RbSr2I5 [I4/mcm] / PBEsol, with faces that a learned potential relaxed and DFT didn't / formation energy of a 5 nm nanoparticle from MLIP-relaxed slabs (no DFT relaxation): -1.586 eV atom⁻¹